Computed values

We ran GGA-PBEsol on hexagonal NbFeAs [P-62m, #189] (remark: not the ground state) and found that its G_VRH is 95.68 GPa, its Hill-averaged Young's modulus is 252.1 GPa, its second-order elastic constant C11 is 350.5 GPa, its second-order elastic constant C12 is 154.5 GPa, its second-order elastic constant C13 is 182.4 GPa and its second-order elastic constant C33 is 329.9 GPa.
When Ti2RuCoSb2 [R3m] is calculated with SevenNet-0 (machine-learned potential), the G_VRH is 28.13 GPa, the Hill-averaged Young's modulus is 78.37 GPa, the second-order elastic constant C11 is 160.2 GPa, the second-order elastic constant C12 is 106.7 GPa, the second-order elastic constant C13 is 104.1 GPa and the second-order elastic constant C33 is 149.3 GPa.
When Ir4Cd3Si [I4/mmm] is calculated with PET-MAD-S 1.6 (machine-learned potential), the G_VRH is 47.56 GPa, the Hill-averaged Young's modulus is 131.2 GPa, the second-order elastic constant C11 is 285.4 GPa, the second-order elastic constant C12 is 131.9 GPa, the second-order elastic constant C13 is 147.2 GPa and the second-order elastic constant C33 is 215.6 GPa.
We ran PET-OMAD-S (machine-learned potential) on monoclinic Ta5Pd [C2/m, #12] and found that its G_VRH is 55.93 GPa, its Hill-averaged Young's modulus is 153.1 GPa, its Voigt-Reuss-Hill Poisson ratio ν_VRH is 0.368, its speed of sound (longitudinal, polycrystalline) is 4.058 km/s, its isotropic aggregate V_S is 1.853 km/s and its Debye temperature from elastic constants is 241.0 K.
We ran MACE-MPA-0 (machine-learned potential) on orthorhombic Hf2CrSi6 [C222, #21] and found that its G_VRH is 93.95 GPa, its Hill-averaged Young's modulus is 236.4 GPa, its Voigt-Reuss-Hill Poisson ratio ν_VRH is 0.258, its speed of sound (longitudinal, polycrystalline) is 6.353 km/s, its isotropic aggregate V_S is 3.629 km/s and its Debye temperature from elastic constants is 487.5 K.
When Ir8Li3ZnGe4 [I4/mmm] (on the lattice of Co8Li3ZnGe4) is calculated with MACE-MPA-0 (machine-learned potential), the G_VRH is 159.0 GPa, the Hill-averaged Young's modulus is 421.5 GPa, the second-order elastic constant C11 is 580.5 GPa, the second-order elastic constant C12 is 313.0 GPa, the second-order elastic constant C13 is 292.5 GPa and the second-order elastic constant C33 is 669.9 GPa.
When rhombohedral V2WMn2 [R-3m, #166] is calculated with MACE-MPA-0 (machine-learned potential), the G_VRH is 89.01 GPa, the Hill-averaged Young's modulus is 234.8 GPa, the second-order elastic constant C11 is 338.3 GPa, the second-order elastic constant C12 is 155.2 GPa, the second-order elastic constant C13 is 157.9 GPa and the second-order elastic constant C33 is 330.9 GPa.
When monoclinic W2MoS4Te2 [Cm, #8] is calculated with PET-MAD-S 1.6+D3(BJ) (machine-learned potential), the G_VRH is 28.53 GPa, the Hill-averaged Young's modulus is 69.19 GPa and the Voigt-Reuss-Hill Poisson ratio ν_VRH is 0.213.
When orthorhombic ordered Mg0.25Cd0.25Zn0.25Hg0.25S [Pmm2, #25] is calculated with GGA-PBEsol, the G_VRH is 19.72 GPa, the Hill-averaged Young's modulus is 53.66 GPa, the Voigt-Reuss-Hill Poisson ratio ν_VRH is 0.360, the speed of sound (longitudinal, polycrystalline) is 4.329 km/s and the isotropic aggregate V_S is 2.023 km/s.
When rhombohedral BaPbCl [R-3m, #166] is calculated with SevenNet-0+D3(BJ) (machine-learned potential), the G_VRH is 8.47 GPa, the Hill-averaged Young's modulus is 23.26 GPa, the second-order elastic constant C11 is 55.32 GPa, the second-order elastic constant C12 is 37.96 GPa, the second-order elastic constant C13 is 21.00 GPa and the second-order elastic constant C33 is 30.37 GPa.
We ran MEAM (force field) on tetragonal Fe3Pd5 [P4/mmm, #123] and found that its G_VRH is 40.02 GPa, its Hill-averaged Young's modulus is 111.0 GPa, its second-order elastic constant C11 is 282.7 GPa, its second-order elastic constant C12 is 103.3 GPa, its second-order elastic constant C13 is 136.1 GPa and its second-order elastic constant C33 is 185.6 GPa.
We ran PET-OMat-S (machine-learned potential) on monoclinic SrCaFeN2 [C2/m, #12] (remark: not the ground state) and found that its G_VRH is 22.34 GPa, its Hill-averaged Young's modulus is 57.69 GPa, its Voigt-Reuss-Hill Poisson ratio ν_VRH is 0.291, its speed of sound (longitudinal, polycrystalline) is 4.354 km/s, its isotropic aggregate V_S is 2.363 km/s and its Debye temperature from elastic constants is 302.0 K.
When rhombohedral KScSSe [R3m, #160] is calculated with LDA, the G_VRH is 34.30 GPa, the Hill-averaged Young's modulus is 85.11 GPa, the second-order elastic constant C11 is 105.8 GPa, the second-order elastic constant C12 is 29.72 GPa and the second-order elastic constant C13 is 31.61 GPa.
When monoclinic FePt2Co6 [C2/m, #12] is calculated with MACE-MPA-0 (machine-learned potential), the G_VRH is 83.23 GPa, the Hill-averaged Young's modulus is 219.3 GPa, the Voigt-Reuss-Hill Poisson ratio ν_VRH is 0.318, the speed of sound (longitudinal, polycrystalline) is 5.097 km/s, the isotropic aggregate V_S is 2.636 km/s and the Debye temperature from elastic constants is 380.4 K.
When tetragonal TiPd2In [P4/mmm, #123] is calculated with MACE-MPA-0 (machine-learned potential), the G_VRH is 32.22 GPa, the Hill-averaged Young's modulus is 87.72 GPa, the second-order elastic constant C11 is 131.5 GPa, the second-order elastic constant C12 is 104.5 GPa, the second-order elastic constant C13 is 86.53 GPa and the second-order elastic constant C33 is 132.1 GPa.
When orthorhombic SrNi2Ga5 [Immm, #71] is calculated with PET-OMat-S (machine-learned potential), the G_VRH is 37.99 GPa, the Hill-averaged Young's modulus is 97.44 GPa, the Voigt-Reuss-Hill Poisson ratio ν_VRH is 0.282, the speed of sound (longitudinal, polycrystalline) is 4.387 km/s, the isotropic aggregate V_S is 2.416 km/s and the Debye temperature from elastic constants is 307.9 K.